Calculated properties

PBEsol run on magnesium cadmium zinc oxide (Mg2CdZn3O6) (space group R3) finished: ΔEf = -1.78 eV atom⁻¹
rev-vdW-DF2 run on MnP-type palladium monosilicide (space group Pnma) (remark: doubtful: it includes the strain energy of another functional's geometry) finished: ΔEf = -0.48 eV atom⁻¹; vs observed: formation enthalpy = -57.8 kJ/mol
PET-OMat-S (machine-learned potential) run on Sc2BC2 (space group I4/mmm) finished: ΔEf = -0.62 eV atom⁻¹
SevenNet-0 (machine-learned potential) run on tetragonal tin(II) oxide (remark: doubtful: it includes the strain energy of another functional's geometry) finished: ΔEf = -1.31 eV atom⁻¹; vs observed: formation enthalpy = -286.2 kJ/mol (298 K)
PET-OMAD-S+D3(BJ) (machine-learned potential) run on ordered InSe0.75S0.25 (space group Cm) finished: ΔEf = -0.47 eV atom⁻¹
BLYP run on α-cristobalite silicon(IV) oxide (remark: doubtful: it includes the strain energy of another functional's geometry) finished: ΔEf = -2.89 eV atom⁻¹; vs observed: formation enthalpy = -906.9 kJ/mol (α-cristobalite, 298 K)
r²SCAN run on Bi4Sb2STe8 (space group C2/m), two-dimensional crystal, 1 layer thick (remark: doubtful: it includes the strain energy of another functional's geometry) finished: ΔEf = -0.22 eV atom⁻¹
RPBE run on Ti3InO6 (space group R3) (remark: doubtful: it includes the strain energy of another functional's geometry) finished: ΔEf = -2.37 eV atom⁻¹
r2SCAN+rVV10 run on tin hafnium oxide (SnHf3O8) (space group P2) (remark: doubtful: it includes the strain energy of another functional's geometry) finished: ΔEf = -3.46 eV atom⁻¹
PBEsol run on tantalum molybdenum nitride (TaMoN2) (space group P-3m1) finished: ΔEf = -0.86 eV atom⁻¹
PET-OMat-S (machine-learned potential) run on ordered NbWS2.5TeSe0.5 (space group Pm) (remark: doubtful: it includes the strain energy of another functional's geometry) finished: ΔEf = -0.70 eV atom⁻¹
PBEsol run on ordered MgSn0.5Si0.25Ge0.25N2 (space group P1) finished: ΔEf = -0.67 eV atom⁻¹
PBEsol run on ordered Y2Al0.5Ga0.5N3 (space group R3) finished: ΔEf = -1.33 eV atom⁻¹
LDA run on scandium aluminum indium nitride (Sc4AlInN6) (space group Cmmm) finished: ΔEf = -1.72 eV atom⁻¹
MACE-MPA-0 (machine-learned potential) run on ordered TiNiGe0.5Si0.5 (space group P2_1/m) finished: ΔEf = -0.77 eV atom⁻¹
PET-OMat-S (machine-learned potential) run on LaCu2Sn2 intermetallic (space group P4/nmm) finished: ΔEf = -0.48 eV atom⁻¹
rev-vdW-DF2 run on InGaAl3B3N8 (space group Pm) finished: ΔEf = -0.89 eV atom⁻¹
LDA run on ordered Mg0.2Zn0.8S (space group Imm2) (remark: doubtful: it includes the strain energy of another functional's geometry) finished: ΔEf = -1.02 eV atom⁻¹
r²SCAN run on ordered Mg0.5Cd0.5SO4 (space group Amm2) finished: ΔEf = -1.83 eV atom⁻¹
LDA run on GeSb2Se4 (space group R3m), sheet, 1 layer (remark: doubtful: it includes the strain energy of another functional's geometry) finished: ΔEf = -0.17 eV atom⁻¹
PBEsol run on SnCSi22 (space group Amm2) finished: ΔEf = 0.07 eV atom⁻¹
PBEsol run on ordered PtGe0.5Si0.5 (space group Pmc2_1) finished: ΔEf = -0.61 eV atom⁻¹
MACE-MPA-0 (machine-learned potential) run on cadmium zinc sulfide (CdZn2S3) (space group I-4m2) finished: ΔEf = -0.75 eV atom⁻¹
MACE-MPA-0 (machine-learned potential) run on ordered GeS0.5Se0.5 (space group Pmc2_1) (remark: doubtful: it includes the strain energy of another functional's geometry) finished: ΔEf = -0.24 eV atom⁻¹
LDA run on YInTeSe (space group R3m) (remark: doubtful: it includes the strain energy of another functional's geometry) finished: ΔEf = -1.18 eV atom⁻¹
WC run on Ti2CN (space group R-3m) (remark: doubtful: it includes the strain energy of another functional's geometry) finished: ΔEf = -1.61 eV atom⁻¹
SevenNet-l3i5 (machine-learned potential) run on tantalum niobium vanadium phosphide (TaNb2VP4) (space group Cm) finished: ΔEf = -0.92 eV atom⁻¹
PBEsol run on ordered Sn0.2Si0.3Ge0.5 (space group C2) finished: ΔEf = 0.04 eV atom⁻¹
PBEsol run on Ba2Zr6BCl17 (space group I4/m) finished: ΔEf = -2.02 eV atom⁻¹
LDA run on TiS3 (titanium trisulphide) (space group P2_1/m), two-dimensional crystal, 1 layer thick (remark: doubtful: it includes the strain energy of another functional's geometry) finished: ΔEf = -1.17 eV atom⁻¹
LDA run on ordered Si0.625Ge0.375 (space group P-43m) finished: ΔEf = 0.02 eV atom⁻¹
PBE run on hafnium tungsten nitride (HfWN2) (space group P-6m2) finished: ΔEf = -0.87 eV atom⁻¹